Calculated properties

compound, system, theory, mean bond length ⟨d(Zr–C)⟩ [Å], min. intermol. C-H dist. [Å], intermolecular d_min(H···H) [Å], intermolecular d_min(C···C) [Å]
"solid Zr(C13H15)(C7H7) (C13H15 has SMILES CC(C)(C)[c-]1ccc2ccccc21, C7H7 has SMILES C1=CC=C[CH-]C=C1)", "molecular solid crystallizing in P21/c, primitive cell containing 4 formula units", rev-vdW-DF2, 2.418, 2.63, 2.17, 3.39